## beta-N4Si3, Hg replacing Si (Hg_Si), charge 0, spin 1, about Cs symmetry, nucleus: Si with 4 N at 1.71 to 1.74 Å, 4.19 Å from the atom with the most spin, mean of 2 alike
hybrid DFT (HSE06) results
remark: the isotropic part lacks core polarization
A_iso(²⁹Si): 12.0 MHz
²⁹Si anisotropic hyperfine parameter b (with A∥ = a + 2b): -0.30 MHz

## 4H-CSi, Cl–B complex (Cl_C–B_C), 4H polytype, charge +1, spin 1/2, on the hexagonal site of C and the quasi-cubic site of C, about Cs symmetry, nucleus: Si with 4 C at 1.88 to 1.91 Å and 1 Si at 2.61 Å, 2.61 Å from the atom with the most spin
r2SCAN on HSE06 geometries results
remark: rough, as it's sensitive to the k-mesh; the isotropic part lacks core polarization
A_iso(²⁹Si): -11.2 MHz
²⁹Si anisotropic hyperfine parameter b (with A∥ = a + 2b): -0.98 MHz

## diamond cubic Si, Co–Ga complex (Co_i–Ga_Si), charge 0, spin 1, about C3v symmetry, nucleus: Si with 4 Si at 2.35 to 2.36 Å, 4.52 Å from the atom with the most spin, mean of 3 alike
DD-PBE0 on HSE06 geometries results
remark: the isotropic part lacks core polarization
A_iso(²⁹Si): -4.06 MHz
²⁹Si anisotropic hyperfine parameter b (with A∥ = a + 2b): -0.60 MHz